crystal  space group  case  method  remark  result
LN (LiNbO3)  R3c, #161  LiNbO3-type structure, in hydrostatic tension  r²SCAN  past the first instability in r2SCAN  volume change (at 4.5% mean linear strain) 14.1 %; volume change (at 5% mean linear strain) 15.7 %; volume change (at 5.5% mean linear strain) 17.4 %; volume change (at 6% mean linear strain) 19.1 %; volume change (at 7% mean linear strain) 22.5 %; volume change (at 8% mean linear strain) 25.9 %
6.25 cat.% Ge-doped tetragonal ZrO2 (P42/nmc), dopants filling adjacent cation planes in turn normal to the polar-phase b axis  -  fully relaxed Zr30Ge2O64 supercell  PBEsol  not checked against measurements  shortest edge of the pseudocubic cell 5.063 Å; middle edge of the pseudocubic cell 5.064 Å; longest edge of the pseudocubic cell 5.146 Å
β-Si3N4  P63/m  interstitial H, net spin 1 μB at charge 0 and 0 μB at charge -1, in a metastable form at charge -1  r²SCAN  one charge is never the lowest (negative U); such energies were too low in their lab check  vertical emission energy if radiative (electron capture at charge 0) 1.19 eV; vertical photoionization energy (electron release from charge -1) 4.66 eV; vertical emission energy if radiative (hole capture at charge -1) 0.33 eV; vertical photoionization energy (hole release from charge 0) 3.80 eV
the aqueous cleavage of the Si-O bond of SiH(OH)2-OSiH3 (a cluster model of hydrogen silsesquioxane) by water  -  3 further explicit waters, in pure water, associative path  r²SCAN-D4/SMD//B3LYP-D4  this method missed its lab check; in ωB97M-V/SMD it lies below a neighboring minimum, so is no barrier from that side  Gibbs energy of the first transition state relative to the separated reactants (Si-O forms and 2 H transfers, 25 °C) 63.2 kJ/mol; Gibbs energy of the second transition state relative to the separated reactants (Si-O breaks and H transfer, 25 °C) 62.2 kJ/mol